When monoclinic TiV6Mn2 (space group C2/m, No. 12) is calculated with MACE-MPA-0 (machine-learned potential), the compression modulus is 183 GPa. We ran GGA-PBEsol on orthorhombic NbW3Mo (space group Fmm2, No. 42) and found that its compression modulus is 285 GPa. When orthorhombic In2HfO5 (space group Cmcm, No. 63) is calculated with MACE-MPA-0+D3(BJ) (machine-learned potential), the compression modulus is 147 GPa. When cubic PtRh3Al4 (space group Im-3m, No. 229) is calculated with MACE-MPA-0 (machine-learned potential) (remark: doubtful: the cell is unstable against strain in DFT), the compression modulus is 195 GPa.